Calculated properties

r2SCAN+rVV10 predicts that ordered Ba0.5Ca0.5Te (C2/m) has an elastic constant C11 of 57.1 GPa, an elastic constant C12 of 29.2 GPa, an elastic constant C13 of 20.9 GPa, an elastic constant C22 of 62.3 GPa, an elastic constant C23 of 15.7 GPa and an elastic constant C33 of 68.9 GPa.

r2SCAN meta-GGA gives As2BaO8Zn2 (P21/c) an elastic constant C46 of -5.6 GPa.

r2SCAN meta-GGA gives B4H4K2O9 (Pbcn) an elastic constant C44 of 6.4 GPa, an elastic constant C55 of 18.6 GPa and an elastic constant C66 of 22.9 GPa.

r2SCAN+U gives MnAl2(PO4)2(OH)2·8H2O (P-1) an elastic constant C11 of 140 GPa, an elastic constant C12 of 41.5 GPa, an elastic constant C13 of 34.9 GPa, an elastic constant C22 of 128 GPa, an elastic constant C23 of 21.4 GPa and an elastic constant C33 of 93.2 GPa.

r2SCAN meta-GGA gives AgMg3Pt (Cmcm) an elastic constant C44 of 59.5 GPa, an elastic constant C55 of 13.7 GPa and an elastic constant C66 of 59.5 GPa.

r2SCAN+rVV10 gives AuF12Ta2 (P-1) an elastic constant C24 of 3.2 GPa, an elastic constant C25 of -2.2 GPa, an elastic constant C26 of -2.2 GPa, an elastic constant C34 of 2.8 GPa, an elastic constant C35 of -1.5 GPa and an elastic constant C36 of -3.9 GPa.

r2SCAN+U gives Zn3Fe3(AsO4)4 (P21/c) an elastic constant C11 of 92.2 GPa, an elastic constant C12 of 24.3 GPa, an elastic constant C13 of 56.5 GPa, an elastic constant C22 of 103 GPa, an elastic constant C23 of 58.2 GPa and an elastic constant C33 of 153 GPa.

r2SCAN meta-GGA predicts that AlNbZn (Imma) has an elastic constant C44 of 110 GPa, an elastic constant C55 of 118 GPa and an elastic constant C66 of 124 GPa.

r2SCAN meta-GGA gives CrCuPd6 (P4/mmm) an elastic constant C11 of 219 GPa, an elastic constant C12 of 150 GPa, an elastic constant C13 of 151 GPa, an elastic constant C33 of 216 GPa, an elastic constant C44 of 78.9 GPa and an elastic constant C66 of 80.2 GPa.

r2SCAN+U gives V2O3F3 (P1) an elastic constant C45 of -0.8 GPa, an elastic constant C46 of -1.3 GPa and an elastic constant C56 of -19.3 GPa.

r2SCAN meta-GGA predicts that Ba3In(BO3)3 (R-3) has an elastic constant C11 of 127 GPa, an elastic constant C12 of 52.0 GPa, an elastic constant C13 of 64.7 GPa, an elastic constant C33 of 181 GPa, an elastic constant C44 of 45.0 GPa and an elastic constant C14 of -0.9 GPa.

r2SCAN meta-GGA gives WPt6Au (P4/mmm) an elastic constant C11 of 339 GPa, an elastic constant C12 of 217 GPa, an elastic constant C13 of 221 GPa, an elastic constant C33 of 331 GPa, an elastic constant C44 of 97.9 GPa and an elastic constant C66 of 90.7 GPa.